Calculations on K2Sn2S5 (C2/c) with DFT-r2SCAN yield a density of 3.27 g/cm³, an energy above competing phases of -20 meV/atom and a cohesive energy of 3.47 eV/atom. When it is measured, the density is 3.35 g/cm³ (monoclinic, X-ray).

Calculations on hexagonal TiRuP (P-62m) with DFT-r2SCAN yield a density of 7.29 g/cm³, an energy above competing phases of 12 meV/atom, a cohesive energy of 5.89 eV/atom and a states at Fermi level of 0.90 per eV per atom.